crystal	system	method	remark	isotropic ⁷⁵As hyperfine coupling a [MHz]	axial ⁷⁵As hyperfine coupling b (A∥ = a + 2b) [MHz]
gallium arsenide	complex of an As-on-Ga antisite defect and a Ga-site vacancy, charge -2, spin 1/2, about Cs symmetry, nucleus: As with 3 Ga at 2.47 to 2.51 Å and 1 As at 2.54 Å, 4.19 Å from the atom with the most spin, mean of 2 alike	DD-PBE0 on HSE06 geometries	the isotropic part lacks core polarization	157	43.5